DFT results

HSEsol gives Br6GeK2 (Fm-3m) a magnetic moment of 0.00 Bohr magnetons per atom.
r²SCAN0 gives low-cristobalite AlPO4 (C2221) a magnetic moment of 0.00 Bohr magnetons per atom.
r²SCAN+rVV10 gives Cl6CsOs (F-43m) a magnetic moment of 0.00 Bohr magnetons per atom.
r2SCAN gives CsInO6Pb2 (C2/m) a magnetic moment of 0.00 Bohr magnetons per atom.
r²SCAN+U+rVV10 predicts that LiFe2OCl5 (Cm) has a magnetic moment of 0.00 Bohr magnetons per atom.
r2SCAN predicts that NiO6OsY2 (P21/c) has a magnetic moment of 0.00 Bohr magnetons per atom.
r²SCAN+rVV10 gives FeITe (Pmn21) a magnetic moment of 0.00 Bohr magnetons per atom.
r2SCAN gives CsF7Tl2 (I4/mmm) a magnetic moment of 0.00 Bohr magnetons per atom.
r²SCAN+rVV10 gives GeF2 (germanium difluoride) (Pnma) a magnetic moment of 0.00 Bohr magnetons per atom.
r²SCAN+rVV10 gives Na2PdSe2 (P21/c) a magnetic moment of 0.00 Bohr magnetons per atom.
r2SCAN predicts that Cd2TlZr (P4/mmm) has a magnetic moment of 0.00 Bohr magnetons per atom.
PBE gives ilmenite-type calcium tin oxide a magnetic moment of 0.00 Bohr magnetons per atom.
PBE predicts that post-perovskite IrNaO3 has a magnetic moment of 0.00 Bohr magnetons per atom.
r²SCAN+U gives KO6U2 (P4/nmm) (remark: the magnetic order is undecided) a magnetic moment of 0.11 Bohr magnetons per atom.
PBE predicts that rock-salt cadmium sulphide (Fm-3m) has a magnetic moment of 0.00 Bohr magnetons per atom.
r2SCAN gives GaH2Rh6V (Fm-3m) a magnetic moment of 0.00 Bohr magnetons per atom.
r²SCAN+U gives LiNiF4 (P1) a magnetic moment of 0.00 Bohr magnetons per atom.
r2SCAN gives Zr4IrBi2 (I4/mcm) a magnetic moment of 0.00 Bohr magnetons per atom.
r²SCAN+rVV10 gives α-cadmium metaphosphate a magnetic moment of 0.00 Bohr magnetons per atom.
r²SCAN+U gives Ag2FeKO8V2 (P-3) a magnetic moment of 0.00 Bohr magnetons per atom.
r2SCAN predicts that PRhZr (Pnma) has a magnetic moment of 0.00 Bohr magnetons per atom.
r²SCAN+rVV10 predicts that ClIOSn2 (Cmme) has a magnetic moment of 0.00 Bohr magnetons per atom.
PBE gives CrMo (Pm-3m) a magnetic moment of 0.00 Bohr magnetons per atom.
PBE gives HfFe3B2 (P6/mmm) a magnetic moment of 0.45 Bohr magnetons per atom.